Calculated properties

r2SCAN predicts that CoCuAl$_{2}$ (Fm$\bar{3}$m) has a DOS near E$_{F}$ (about ±0.2 eV) of 0.519 states/eV per atom, a ⟨v$_{F}$⟩ of 5.477 10⁵ m/s, an intraband plasma frequency ω$_{p}$ (isotropic average) of 6.289 eV and a directionally averaged resistivity–mean free path product of 7.894 10⁻¹⁶ Ω m².

HSE06 predicts that Hf$_{3}$C$_{2}$N (I4/mmm) has a DOS near E$_{F}$ (about ±0.2 eV) of 0.158 states/eV per atom, an isotropic shear modulus μ (Hill approximation) of 212.7 GPa, an isotropic Young's modulus in the Voigt–Reuss–Hill (VRH) scheme of 502.0 GPa, an elastic constant C$_{11}$ of 539.4 GPa, an elastic constant C$_{12}$ of 133.1 GPa and an elastic constant C$_{13}$ of 111.4 GPa.

HSE06 predicts that V$_{4}$Cr (I4/m) has a DOS near E$_{F}$ (about ±0.2 eV) of 0.987 states/eV per atom.

r²SCAN+SOC gives HfW$_{2}$Si$_{2}$C$_{5}$ (R3m) (remark: doubtful: the average over energy may be far from the value at the Fermi level itself, and can even change the other way) a DOS near E$_{F}$ (about ±0.2 eV) of 0.335 states/eV per atom.

mBEEF gives Sn$_{3}$Si$_{4}$C$_{3}$ (R3m) (+3% (0001) biaxial strain, out-of-plane dimension fixed) (remark: doubtful) a DOS near E$_{F}$ (about ±0.2 eV) of 0.068 states/eV per atom.

r2SCAN predicts that PdNiSn4 (R-3m) has a DOS near E$_{F}$ (about ±0.2 eV) of 0.372 states/eV per atom.

LAK predicts that Ta$_{2}$PtPd (Cmmm) has a DOS near E$_{F}$ (about ±0.2 eV) of 0.612 states/eV per atom and a ⟨v$_{F}$⟩ of 5.515 10⁵ m/s.

HSE06 gives TaMo$_{5}$ (P2/m) a DOS near E$_{F}$ (about ±0.2 eV) of 0.400 states/eV per atom.

PBEsol gives β-W (uniaxially strained by -0.5% along [110]) a DOS near E$_{F}$ (about ±0.2 eV) of 0.308 states/eV per atom, an E(ε) − E(0) of 0.409 meV/atom and a uniaxial stress (+ tensile, − compressive) of -1.646 GPa.

LDA gives Pt$_{2}$Ni$_{2}$CuRu$_{3}$ (Fmmm) (+2% (001) biaxial strain, out-of-plane dimension fixed) a DOS near E$_{F}$ (about ±0.2 eV) of 1.645 states/eV per atom.

r2SCAN gives ScTiAu$_{4}$Al$_{2}$ (P4/mmm) a DOS near E$_{F}$ (about ±0.2 eV) of 0.317 states/eV per atom.

r2SCAN gives HfCu$_{4}$Au (F$\bar{4}$3m) (constrained to the HfNi$_{4}$Au lattice) a DOS near E$_{F}$ (about ±0.2 eV) of 0.492 states/eV per atom, an intraband plasma frequency ω$_{p}$ (isotropic average) of 4.578 eV and a directionally averaged resistivity–mean free path product of 10.45 10⁻¹⁶ Ω m².